Calculated properties

DFT-r2SCAN run on monoclinic ScSrBaSbO₆ (Cm) (remark: doubtful: the cell and its end members may not have kept one structure) finished: mixing enthalpy with respect to C2/m Sr₂ScSbO₆ and C2/m Ba₂ScSbO₆ = 11.41 meV/atom